With GFN1-xTB (tight binding), we obtain for ordered InP$_{0.2}$As$_{0.8}$ (I$\bar{4}$) ((001)-plane biaxial strain: -2%) an E$_{strain}$ of 3.545 meV/atom and an average in-plane stress (tensile positive) of -1.052 GPa. Calculations on cubic gallium mononitride ((001)-plane biaxial strain: +2.4%) with Stillinger-Weber (force field) yield an E$_{strain}$ of 13.06 meV/atom and an average in-plane stress (tensile positive) of 7.440 GPa. Calculations on a 2D sheet of platinum(IV) selenide (in-plane uniaxial ε = +1%, ⊥ shortest lattice translation, other dimensions kept constant) with DFT-r2SCAN yield an E$_{strain}$ of 0.970 meV/atom, a uniaxial stress (tension positive) of 0.814 N/m and a harmonic average of the effective mass of holes over crystal directions of 2.931 mₑ. Calculations on Ti$_4$CN$_3$ (Pmmm) ((010)-plane biaxial strain: -2%) with PET-MAD-S 1.6 (machine-learned potential) yield an E$_{strain}$ of 15.62 meV/atom and an average in-plane stress (tensile positive) of -13.56 GPa. With MACE-MPA-0+D3(BJ) (machine-learned potential), we obtain for Pb2ZrTiO6 (R3m) (+0.5% biaxial strain in the (0001) plane) an E$_{strain}$ of 0.585 meV/atom and an average in-plane stress (tensile positive) of 1.361 GPa. Calculations on Zr$_4$Al$_2$CN (P$\bar{3}$m1) ((0001)-plane biaxial strain: +2.4%) with PET-OMAD-S (machine-learned potential) yield an E$_{strain}$ of 14.56 meV/atom and an average in-plane stress (tensile positive) of 5.661 GPa. With DFT-PBEsol, we obtain for Rb2K3Cl5 (C2/m) (-1% biaxial strain in the (001) plane) an E$_{strain}$ of 0.998 meV/atom and an average in-plane stress (tensile positive) of -0.365 GPa. With DFT-PBE, we obtain for Fe$_5$Ni$_2$ (C2/m) ((001)-plane biaxial strain: +2.4%) (remark: doubtful) an E$_{strain}$ of 12.96 meV/atom. With PET-OMat-S (machine-learned potential), we obtain for Hf3Ti2N5 (R-3m) (+2% uniaxial strain along [0001]) an E$_{strain}$ of 4.362 meV/atom and a uniaxial stress (+ tensile, − compressive) of 6.320 GPa. With MACE-MPA-0 (machine-learned potential), we obtain for Ru$_4$Pt$_2$NiAl$_7$ (P4mm) (uniaxially strained by -2.4% along [110]) an E$_{strain}$ of 6.399 meV/atom and a uniaxial stress (+ tensile, − compressive) of -6.248 GPa. With revPBE, we obtain for KZnP (P63/mmc) (-1% biaxial strain in the (0001) plane) an E$_{strain}$ of 2.258 meV/atom and an average in-plane stress (tensile positive) of -1.343 GPa. With SevenNet-0 (machine-learned potential), we obtain for Ba2HfZrO6 (P4/mmm) (-1.5% uniaxial strain along [110], other dimensions held) an E$_{strain}$ of 3.034 meV/atom and a uniaxial stress (+ tensile, − compressive) of -4.347 GPa. Calculations on LaYAl$_2$O$_6$ (I$\bar{4}$2m) ((001)-plane biaxial strain: -3.6%) with MACE-MPA-0 (machine-learned potential) yield an E$_{strain}$ of 31.49 meV/atom and an average in-plane stress (tensile positive) of -13.85 GPa. Calculations on ScLuO$_3$ (P3m1) ((0001)-plane biaxial strain: +3.6%) with SevenNet-0 (machine-learned potential) yield an E$_{strain}$ of 24.23 meV/atom and an average in-plane stress (tensile positive) of 8.642 GPa. With DFT-PBEsol, we obtain for Li$_{16}$TaNbP$_8$O (R3) ((0001) plane strained biaxially by +1.5%, remaining dimensions unchanged) an E$_{strain}$ of 1.847 meV/atom and an average in-plane stress (tensile positive) of 1.466 GPa. Calculations on ZrSnSe$_4$ (P2/m) ((100)-plane biaxial strain: +1.5%) with DFT (LDA) yield an E$_{strain}$ of 3.351 meV/atom and an average in-plane stress (tensile positive) of 1.459 GPa. With DFT-PBE, we obtain for ZrSiO4 (P63mc) (+3% biaxial strain in the (0001) plane) an E$_{strain}$ of 16.02 meV/atom and an average in-plane stress (tensile positive) of 3.796 GPa. Calculations on a 2D sheet of ordered W$_{0.5}$Mo$_{0.5}$Se$_2$ (in-plane uniaxial ε = +1.5%, ⊥ shortest lattice translation, other dimensions kept constant) with Stillinger-Weber (force field) yield an E$_{strain}$ of 2.597 meV/atom and a uniaxial stress (tension positive) of 1.748 N/m. Calculations on Au$_9$HgSn$_2$ (C2) ((001)-plane biaxial strain: +2%) with DFT-PBE (remark: doubtful) yield an E$_{strain}$ of 3.644 meV/atom. Calculations on dipotassium fluorophosphate (Pnma) (uniaxially strained by -1.2% along [100]) with PET-OMat-S (machine-learned potential) yield an E$_{strain}$ of 0.258 meV/atom and a uniaxial stress (+ tensile, − compressive) of -0.410 GPa. With PET-OMat-S (machine-learned potential), we obtain for ordered Sn$_{0.5}$Si$_{0.5}$O$_2$ (C2) (uniaxially strained by -1% along [100]) an E$_{strain}$ of 0.202 meV/atom and a uniaxial stress (+ tensile, − compressive) of -0.343 GPa. Calculations on SrHfBi2Sb4 (P4/mmm) (+3% biaxial strain in the (001) plane) with PET-MAD-S 1.6 (machine-learned potential) yield an E$_{strain}$ of 12.71 meV/atom and an average in-plane stress (tensile positive) of 2.299 GPa. With DFT-r2SCAN, we obtain for cubic perovskite SrNbO3 (Pm-3m) (-1.5% uniaxial strain along [110], other dimensions held) an E$_{strain}$ of 2.742 meV/atom and a uniaxial stress (+ tensile, − compressive) of -4.594 GPa. Calculations on InGaAsSb (R3m) (-1.5% biaxial strain in the (0001) plane) with PET-OMAD-S (machine-learned potential) yield an E$_{strain}$ of 3.336 meV/atom and an average in-plane stress (tensile positive) of -1.271 GPa. Calculations on HfO2 (P42/nmc) (+1% uniaxial strain along [001]) with PET-OMat-S (machine-learned potential) yield an E$_{strain}$ of 0.914 meV/atom and a uniaxial stress (+ tensile, − compressive) of 2.509 GPa. Calculations on orthorhombic niobyl phosphate (uniaxially strained by -2% along [100]) with PET-OMat-S+D3(BJ) (machine-learned potential) yield an E$_{strain}$ of 3.181 meV/atom and a uniaxial stress (+ tensile, − compressive) of -3.333 GPa. With PET-OMAD-S (machine-learned potential), we obtain for Ru$_5$Pt (P$\bar{6}$m2) ((0001)-plane biaxial strain: -0.75%) an E$_{strain}$ of 3.061 meV/atom and an average in-plane stress (tensile positive) of -4.914 GPa. With DFT-PBE, we obtain for TiV$_4$Si$_3$ (I4/mcm) ((001) plane strained biaxially by +3%, remaining dimensions unchanged) an E$_{strain}$ of 32.17 meV/atom and an average in-plane stress (tensile positive) of 11.97 GPa. With rigid-ion Morse (force field), we obtain for Sc2TiSiO7 (Cm) (+1% uniaxial strain along [100]) an E$_{strain}$ of 0.300 meV/atom and a uniaxial stress (+ tensile, − compressive) of 0.691 GPa. Calculations on AlGa$_2$SbAs$_2$ (P3m1) ((10$\bar{1}$0)-plane biaxial strain: +1%) with DFT-PBEsol yield an E$_{strain}$ of 1.674 meV/atom and an average in-plane stress (tensile positive) of 1.202 GPa. Calculations on a 2D sheet of ordered InSe$_{0.5}$S$_{0.5}$ (in-plane ε$_{xx}$ = ε$_{yy}$ = +1.2%) with DFT-PBEsol yield an E$_{strain}$ of 2.096 meV/atom and a mean in-plane 2D stress (positive = tensile) of 0.871 N/m. Calculations on FeSi-type cobalt monosilicide ((001)-plane biaxial strain: -3%) with PW91 yield an E$_{strain}$ of 26.11 meV/atom and an average in-plane stress (tensile positive) of -12.97 GPa.